Calculated properties

With r²SCAN on r²SCAN+rVV10 geometries, we obtain for one HCl molecule in densified amorphous SiO2 (remark: not checked against measurements; the glass is a bond-switching model; for the intact gas, which may also react with the glass; in some cells the top is approximate, as no saddle converged) a barrier to permeation (highest point of the easiest path through the glass, relative to the free gas, median over 5 cells) of 2.56 eV and a barrier to diffusion (highest point of the easiest path through the glass, relative to the lowest site, median over 5 cells) of 2.27 eV.